Crystal  Symmetry  Case  Theory  Remark  ΔE_sub [eV]
PbZrO₃  Pbam  Hf_Zr, 1 in 8  HSE06  doubtful: two programs disagree under PBEsol  -0.17
ordered Hf₀.₇₅Ti₀.₂₅S₂  R3̄m  Nb_Hf, 1 in 12  SevenNet-l3i5 (machine-learned potential)  doubtful: it includes the strain energy of another functional's geometry  2.01
Ba2MgBi2  C2/c  In substituting for Mg, 1 in 6  LDA  doubtful: it includes the strain energy of another functional's geometry  0.91
KCuH₂  I4̄2d  Zn_Cu, 1 in 8  SevenNet-l3i5 (machine-learned potential)  -  0.15